Simulation summary

[r²SCAN] Cs2Zr9Ru12Al5Sb2 (space group P3m1): calculated VBM–CBM gap = 0.0 eV
[r2SCAN+U+rVV10] Cu2O3 (copper oxide) (space group Fdd2), (111) surface plane, another cut (remark: may be polar): surface energy γ = 1.1 J/m²
[r²SCAN] Li-Cu-Al compound LiCuAl2 (space group Fm-3m), (210) surface plane: surface energy γ = 0.8 J/m²
[HSE06, as a correction to r2SCAN+rVV10] LiMnO4 (space group C2/m), (001) surface: HSE06 depth of the valence band maximum below the vacuum level = 9.49 eV, EA (HSE06, most stable surface) = 6.76 eV
[HSE06] CaSb2Br2 (space group R-3m): calculated VBM–CBM gap = 2.0 eV
[DD-r2SCANH with spin-orbit coupling] LiPa2TaO8 (lithium protactinium tantalum oxide) (space group P-42m): lowest direct band-to-band transition energy minus band gap in DD-r2SCANH = 0.05 eV
[r²SCAN] Ti-Fe-Al compound TiFe5Al2 (space group P4/mmm), hydrogen interstitial: binding energy of an extra hydrogen atom to the host lattice = -0.16 eV, change in cell volume induced by one extra hydrogen atom = 3.5 Å3, net cell magnetic moment change ΔM for one added H atom = 1 Bohr magnetons, loss of net moment upon insertion of a single hydrogen atom = -1.00 Bohr magnetons
[r²SCAN] TiO2(B) (space group C2/m), neutral Ti vacancy: vacancy-induced change in total magnetic moment = 2 Bohr magnetons
[r²SCAN] Fe-Ga compound FeGa5 (space group I4/mcm), (211) surface plane: surface energy γ = 0.9 J/m²
[DD-RSH-CAM with spin-orbit coupling] Ca2SnTe3 (calcium tin telluride) (space group I4/mmm): calculated difference between the lowest direct and fundamental band gaps (E_dir − Eg) in DD-RSH-CAM = 0.00 eV
[the study of a defect in HSE06 (with r2SCAN's lattice and size correction)] ZnBeSnSiN4 (space group Pc), gallium at the tin position: HSE06 acceptor ionisation energy of the defect, measured from the top of the valence band = 0.51 eV, HSE06 trap depth of the deepest defect level, relative to the nearest band edge = 0.51 eV
[r²SCAN] KTi3Mo10S26 (potassium titanium molybdenum sulfide) (space group P-6): enthalpy of formation = -1.1 eV atom⁻¹
[r2SCAN+rVV10] AgS (silver sulfide) (space group R-3m): net magnetization = 0.0 μ_B/atom
[r2SCANh] TlCuZn14S16 (thallium copper zinc sulfide) (space group P3m1): crystal density = 4.42 g/cm³, signed distance to the hull of all other phases (positive above) = 21 meV atom⁻¹
[r²SCAN] PbLaBi4OSe8 (space group Cm), (001) surface plane: r2SCAN-calculated energy of nondissociative adsorption of H2O = -0.79 eV
[r2SCAN+rVV10] Pt-Zn-Al compound Pt2ZnAl (space group P2_1): enthalpy of formation = -0.8 eV atom⁻¹
[HSE06] Zn3Ga4Ge6N14 (space group P3): calculated VBM–CBM gap = 3.3 eV
[r2SCAN+U] GaMo7Si15AsO48 (space group P1): volume = 12 Å³ per atom
[the study of a magnetic slab (r2SCAN)] TaMnCo2Sb2 (space group I-42d), face: (1 1 0): surface enhancement of the magnetic moment of the most magnetic element = -0.04 Bohr magnetons
[HSE06] orthorhombic SnSe (space group Pnma): calculated VBM–CBM gap = 0.9 eV [expt.: band gap 0.9 eV (orthorhombic)]
[revTPSS] Fe-Zn-Al compound Fe4ZnAl3 (space group I4/mmm): crystal density = 6.53 g/cm³, N(EF) = 0.67 per eV per atom
[r2SCAN+rVV10] RbPaSb2 (rubidium protactinium antimonide) (space group R-3m): net magnetization = 0.0 μ_B/atom
[r2SCAN+rVV10] BaSr3Ti4O12 (space group Im-3m), (110) surface: surface energy γ = 1.5 J/m²
[r2SCAN+U] CuCoO2 (copper cobalt oxide) (space group P4_2/mmc), (101) surface plane: surface energy γ = 1.1 J/m²